DFT results

According to DFT (r2SCAN), Sn3InAu4 (P2/c) has a NN Au–In separation of 2.84 angstrom and a NN Au–Sn separation of 2.84 angstrom.

According to DFT (r2SCAN), AuY4PSe2 (P2/m) has an interband ε_2 at 3 eV of 7.2 and an interband ε_2 at 5 eV of 7.6.

According to DFT (r2SCAN), Co2ScGe (Fm-3m) has a Sc 3d electron count per atom (filled states) of 2.2, a band center ε_3d − E_F of occupied Sc states of -2.56 eV, a Co 3d electron count per atom (filled states) of 7.9, a band center ε_3d − E_F of occupied Co states of -2.08 eV, a Ge 4s electron count per atom (filled states) of 1.4 and a band center ε_4s − E_F of occupied Ge states of -9.87 eV.

At the r2SCAN+U level, Ti2KF7 (P2/m) shows a splitting between the top valence band and the next same-spin band of 0.09 eV.